Computed values

Sn$_{11}$Ba$_3$ [Immm] by r²SCAN => hyperbolic window width 0.00 eV, interband ε$_2$ averaged over 800–2500 nm 49
GaIrSc$_2$ [P4/mmm] by r²SCAN => hyperbolic window width 0.00 eV, interband ε$_2$ averaged over 800–2500 nm 35
Mg5Pd4In4 [I4/m] by r²SCAN => hyperbolic window width 0.00 eV, interband ε$_2$ averaged over 800–2500 nm 45
Zn$_2$CuHf [Cmcm] by r²SCAN => hyperbolic window width 0.00 eV, interband ε$_2$ averaged over 800–2500 nm 32
AuZrHf$_2$N [P4/mmm] by r²SCAN => hyperbolic window width 0.00 eV, interband ε$_2$ averaged over 800–2500 nm 17
GaNi$_4$Ca$_2$Ge$_3$ [P$\bar{4}$m2] by r²SCAN => hyperbolic window width 0.00 eV, interband ε$_2$ averaged over 800–2500 nm 35
Sn$_3$ZnNi$_4$Ca$_2$ [P$\bar{4}$m2] by r²SCAN => hyperbolic window width 0.00 eV, interband ε$_2$ averaged over 800–2500 nm 30
Al$_2$PdNi$_2$ [P4/mbm] by r²SCAN => hyperbolic window width 0.00 eV, interband ε$_2$ averaged over 800–2500 nm 27